Computed values

Compound	Method	Remark	Energy change on moving the defect from bulk RhAl to the boundary (negative if energetically favourable) [eV]
diffusion of the pair of substitutional Ti and a vacancy on Rh sites along the Σ5 (310)[001] symmetric tilt grain boundary in CsCl-type RhAl	DFT-PBEsol	not checked against measurements; not relaxed in its magnetic state	-1.71